Calculated properties

We ran r2SCAN with HSE06 band edges on a boron atom occupying a tin lattice site (B_Sn) in Ca-Sn compound Ca2Sn (Pnma, no. 62) and found that its E(0/1−) - E_VBM is 0.12 eV and its E_CBM - E(0/1−) is 0.27 eV. When Ta on Y's site in M-YTaO4 (C2/c) (in the growth that favours it most) is calculated with r2SCAN with HSE06 band edges, the defect formation energy at the valence band maximum (q = +2) is -6.65 eV, the defect formation energy at the valence band maximum (q = +1) is -2.67 eV, the defect formation energy at the valence band maximum (q = 0) is 2.33 eV, the defect formation energy at the valence band maximum (q = -1) is 7.40 eV, the defect formation energy at the valence band maximum (q = -3) is 18.64 eV and the defect formation energy at the valence band maximum (q = -4) is 23.95 eV.